oxygen vacancy (V_O) close to the interface between amorphous HfO$_{2}$ and amorphous InGa$_{3}$Zn$_{2}$O$_{8}$, layer: amorphous HfO$_{2}$, distance from interface 1: 1.0 Å, bonded atoms: 3 Hf; HISS (remark: one site in one model; one charge is only metastable; includes a wider rearrangement of the stack; a lower structure may be missing; the same calculation in HSE06 missed its lab check); transition level above valence band of amorphous InGa3Zn2O8 (+2/+1): 6.10 eV; transition level above valence band of amorphous InGa3Zn2O8 (+2/0): 5.35 eV
interstitial-type H defect near the boundary of non-crystalline Al$_{2}$O$_{3}$ on non-crystalline InGa$_{3}$Zn$_{2}$O$_{8}$, depth of 1.3 Å in amorphous InGa$_{3}$Zn$_{2}$O$_{8}$ from interface 2, 1 O neighbor(s) in charge state +1, 1 Ga and 1 In neighbor(s) in charge state -1; r²SCAN (remark: one site in one model; one charge is only metastable; not converged with the cell's size; its depth differs with its charge; the same calculation in HSE06 missed its lab check); transition level above valence band of amorphous InGa3Zn2O8 (+1/-1): 2.80 eV